[ωB97M-V//ωB97X-D3(BJ)] gas-phase dissociation MoO(Me-amd)⁻ → MoO + Me-amd⁻, Me-amd: N,N'-dimethylacetamidinato (remark: not checked against measurements; a ground state's spin is unsure): dissociation energy at 0 K = 3.25 eV
[r2SCAN-D4//PBE0-D3(BJ)] the gas-phase reaction MoCl6 + NH3 → MoCl5(NH2) + HCl (remark: not checked against measurements): reaction enthalpy at 298 K = 9.9 kJ/mol
[scalar-relativistic r2SCAN] Kr + Zr system (two neutral atoms in free space), minimum-energy electronic state among those found: energy of the next electron configuration found above the lowest (1 Å apart) = 0.18 eV, energy of the next electron configuration found above the lowest (1.1 Å apart) = 0.36 eV, energy of the next electron configuration found above the lowest (1.2 Å apart) = 0.17 eV, energy of the next electron configuration found above the lowest (1.3 Å apart) = 0.70 eV, energy of the next electron configuration found above the lowest (1.4 Å apart) = 0.67 eV, energy of the next electron configuration found above the lowest (1.5 Å apart) = 0.41 eV
[HSE06] θ-alumina, N-for-O substitution complexed with a F-for-O substitution, lowest-energy structure taken separately for each charge (remark: its two charges lie on unlike sites or axes; not checked against measurements): transition level above valence band (+1/0) = 1.85 eV, pressure coefficient of the transition level's height above the valence band (+1/0) = 1 meV/GPa, pressure coefficient of the transition level's depth below the conduction band (+1/0) = 44 meV/GPa
[HSE06] zinc- and hafnium-codoped wurtzite AlN, with 16.7% and 16.7% of cation sites occupied, respectively, stress-free, Al32Zn8Hf8N48 SQS supercell, one configuration: longitudinal sound speed along c at open circuit = 7.49 km/s
[r2SCAN+rVV10//rev-vdW-DF2] the reaction CH3OH* → CH3O* + H* on Co(0001) (remark: not checked against measurements): reaction energy (each species adsorbed separately) = -1.05 eV
[r2SCAN with half a core hole] amorphous In-Ga-Zn oxide (In:Ga:Zn = 1:1:4), O atom (neighbours Ga at 1.86 Å (which has 4 O), Ga at 1.87 Å (4 O), Zn at 1.89 Å (4 O)), defect-free, quenched sample 3, 1 eV broadening, energy scale calibrated to ZnO's measured peak (remark: such values missed their lab check; a learned potential made the glass): onset of the O K-edge absorption (where the cross-section reaches 0.25 Mb) = 533.16 eV, centroid of the O K-edge absorption (over 528 to 548 eV) = 539.21 eV, peak energy of the O K-edge absorption (1st of 2 peaks) = 537.2 eV, peak energy of the O K-edge absorption (2nd of 2 peaks) = 545.7 eV
[harmonic transition-state theory on optB88-vdW//rev-vdW-DF2] the reaction CH3O* → CH3* + O* on Ir(111) (remark: the same calculation in rev-vdW-DF2 missed its lab check on barriers): log10 of the forward rate constant in s⁻¹ (200 °C) = -0.9, log10 of the forward rate constant in s⁻¹ (300 °C) = 1.6, log10 of the forward rate constant in s⁻¹ (400 °C) = 3.3, log10 of the backward rate constant in s⁻¹ (300 °C, per site at unit coverages) = -3.4